Within r2SCAN+rVV10, an unsupported (010) nanosheet comprising 6 cationic layers of m-ZrO<sub>2</sub> (P21/c) (HCl uptake: 1 per 27 Å² per face) (remark: not checked against measurements; sensitive to the arrangement of H; the k-mesh can miss a band edge) is found to have a depth of the bulk conduction band minimum below the mean vacuum level of the two faces of 4.22 eV.
Within HSE06 on r2SCAN+rVV10 geometries, a free-standing (001) film of 6 cation layers cut from monoclinic (P21/c) Hf0.5Zr0.5O2 (Hf and Zr in alternate planes, with 1 × (O replaced by NH) on each face per 27 Å² cell) (remark: not checked against measurements; sensitive to the arrangement of H; the k-mesh can miss a band edge) is found to have an E<sub>vac</sub> − E<sub>CBM</sub>(bulk) at the surface with the higher vacuum level of 2.03 eV and a depth of the bulk conduction band minimum below vacuum on the lower-vacuum-level side of 1.91 eV.
a Pca2_1 HfO<sub>2</sub> (011) slab in vacuum (8 cation layers) ([001] polar axis, 1 N per 37 Å² cell replacing O on the positive side, each paired with one H⁺ added to the negative side) was studied in HSE06 on r2SCAN+rVV10 geometries (remark: not checked against measurements; sensitive to the arrangement of H; the k-mesh can miss a band edge), where its bulk-referenced electron affinity (positive polarization face) equals 0.99 eV and its electron affinity from the bulk CBM at the negative polar surface equals 0.65 eV.